MS2 run on ordered Sn0.25Ge0.25Si0.5O2 (C2) (remark: doubtful) finished: direction-averaged hole mass m_h (harmonic mean) = 3.402 m_0
mBJ run on HgAgAsS3 (Cc), -1% biaxial strain in the (001) plane finished: direction-averaged hole mass m_h (harmonic mean) = 1.295 m_0
GGA-PBEsol run on Hf2SnO6 (I4/mmm), at 4 GPa finished: direction-averaged hole mass m_h (harmonic mean) = 0.869 m_0
GGA-PBE run on WHfLi2O6 (C2), -1.6% uniaxial strain along [001] (remark: doubtful) finished: direction-averaged hole mass m_h (harmonic mean) = 1.637 m_0
GGA-PBEsol run on AgRbO (I4/mmm), -1.5% biaxial strain in the (001) plane (remark: doubtful) finished: direction-averaged hole mass m_h (harmonic mean) = 3.415 m_0
GGA-PBEsol run on Ba2SrTi3O9 (Amm2), -0.5% biaxial strain in the (001) plane (remark: doubtful) finished: direction-averaged hole mass m_h (harmonic mean) = 1.172 m_0
GGA-PBE run on TaCo3Li2O8 (R-3m), +2% uniaxial strain along [0001] finished: direction-averaged hole mass m_h (harmonic mean) = 2.384 m_0
LDA run on cobalt(II) aluminate (Fd-3m), -3.6% uniaxial strain along [110] (remark: doubtful) finished: direction-averaged hole mass m_h (harmonic mean) = 3.928 m_0
TASK run on GaBN2 (P-4m2) finished: direction-averaged hole mass m_h (harmonic mean) = 0.486 m_0
vdW-DF2 run on LuScO3 (R-3c), on the lattice of YLuO3 finished: direction-averaged hole mass m_h (harmonic mean) = 0.816 m_0
GGA-PBE run on HfSi2C3 (P3m1) finished: direction-averaged hole mass m_h (harmonic mean) = 0.325 m_0
GLLB-SC run on tantalum(V) oxide (Cmmm), +2.4% biaxial strain in the (010) plane (remark: doubtful) finished: direction-averaged hole mass m_h (harmonic mean) = 2.143 m_0